1. chromium grain-boundary diffusion along the CSL Σ5 (310)[001] symmetric tilt boundary in face-centred cubic gold: DFT-r2SCAN (remark: this method missed its lab check; may depend on the cell's width; metastable, as the host can rebuild around the defect) activation energy difference relative to bulk diffusion, along the easiest direction -0.38 eV, segregation-corrected activation energy difference, Qgb + E_seg − Q_bulk (easiest direction) -0.39 eV